Computed values

thermal AB-cycle ALD of NiAl (A = Ni(CO)4, B = Al(C2H5)3) on Al-terminated NiAl(100), doses: 10 Pa for 2 s then 100 Pa for 10 s, with 5 s purges
functional: a mean-field microkinetic model on r²SCAN+rVV10//rev-vdW-DF2 (worse than guessing on published processes)
remark: this model missed its lab check; growth from the precursor alone may be false; the model has no sink for the precursor's carbon, so any that stays limits growth; saturation is unsure, as dense layers rebuild the surface; no growth of NiAl, with solid C favoured; that may be false, as this functional puts deposition too far uphill; the co-reactant alone keeps depositing its own metal
net number of Al atoms deposited per unit area per cycle at 100 °C: 0.0054 atoms/nm²
net number of Ni atoms deposited per unit area per cycle at 100 °C: 0.0053 atoms/nm²